Simulation summary

crystal & space group & case & method & remark & result \\
\hline
1T-PtS$_2$ & - & under +2.25% shear between [1-100] and [0001] & HSE06+D3 & - & calculated smallest valence-to-conduction band gap at the same k-point 1.675 eV; energy difference ΔE with respect to the unstrained lattice 0.527 meV/atom; shear stress σ$_s$ 0.408 GPa \\
monoclinic K$_3$Sc$_3$TeSe$_5$ & Cm & - & TM & - & directional harmonic mean hole mass ⟨1/m$_h$*⟩⁻¹ 0.392 m_e; formation energy referenced to the R-3m phases of KScSe$_2$ and KScTe$_2$ 10.65 meV/atom \\
tetragonal copper cadmium oxide (Cu$_2$CdO$_4$) & I4$_1$/amd & - & DFT (PBEsol) & without LO-TO splitting & highest Γ-point phonon frequency 653 cm-1 \\
tetragonal platinum palladium arsenide (PtPd$_5$As) & P4/mmm & - & DFT (PBEsol) & - & mean atomic volume 15 Å3/atom \\
trigonal silver antimonide (AgSb$_2$) & P-3m1 & - & DFT (PBEsol) & - & N(E) within ~0.2 eV of E$_F$ 0.471 states/eV per atom; polarization-averaged intraband plasma energy 7.682 eV; ω$_p$ (basal plane) 7.857 eV; c-axis Drude plasma frequency 7.319 eV; direction-averaged ρλ 10.08 10⁻¹⁶ Ω m²; basal-plane ρλ 9.544 10⁻¹⁶ Ω m² \\
rhombohedral TaNbV$_3$Al intermetallic & R3m & - & hybrid DFT (HSE06) & - & calculated energy gap 0.0 eV \\
orthorhombic GaAl$_2$P$_2$N & Imm2 & - & DFT (LDA) & - & electron band mass 0.23 m_e \\
rhombohedral sodium rhodium selenide (NaRhSe$_2$) & R3m & - & hybrid DFT (HSE06) & - & mean atomic volume 22 Å3/atom \\